First-principles data

Y4RuIr in C2/c, Ta substituting for Y (12-fold site), 1 in 16
functional: DFT (r2SCAN)
substitution energy E$_{sub}$: 1.18 eV

FrK$_{2}$NbO$_{4}$ in #121
functional: mBEEF
calculated E$_{g}$ (direct): 4.411 eV

HfTa$_{2}$Se$_{6}$ in #12, 2D sheet, 2-layer stack
functional: DFT (r2SCAN)
calculated electronic band gap: 0.00 eV

MgZn$_{2}$S$_{3}$ in #36
functional: GW (G₀W₀@PBE)
calculated E$_{g}$ (direct): 3.901 eV